| compound | symmetry | theory | calculated excess of the least direct gap over the band gap in TASK [eV] |
|---|---|---|---|
| BaLa2ZnO5 | I4/mcm | TASK | 0.30 |
| tetragonal Li1 N2 P1 | I$\bar{4}$2d | TASK | 0.90 |
| monoclinic Br7 Cu1 Li1 Nb1 | C2 | TASK | 0.00 |
| CaLuAlO4 | P4/nmm | TASK | 0.23 |
| tetragonal Li2 S5 Si2 | I$\bar{4}$ | TASK | 0.05 |
| monoclinic Li2 P2 S6 | C2/m | TASK | 0.35 |
| hexagonal Ba1 La2 O4 | P6$_{3}$/mmc | TASK | 0.07 |
| rhombohedral calcium zirconium borate | R$\bar{3}$ | TASK | 0.00 |
| monoclinic Ba1 Li2 O4 Zn2 | C2/m | TASK | 0.00 |
| monoclinic calcium yttrium aluminate | C2/m | TASK | 0.68 |